DFT results

Compound & Symmetry & Case & Method & Result \\
\hline
BiSBr & - & sheet, +1.5% biaxial strain in its plane & GGA-PBEsol & mean distance to the nearest neighbour 2.829 Å; height between the outermost atoms 6.331 Å; shortest distance from Bi to its first shell of neighbours 2.795 Å; longest distance from Bi to its first shell of neighbours 2.899 Å \\
HfTi2TaSi8 & Pm, no. 6 & - & r²SCAN & shortest distance from Ta to its first shell of neighbours 2.625 Å; longest distance from Ta to its first shell of neighbours 2.824 Å \\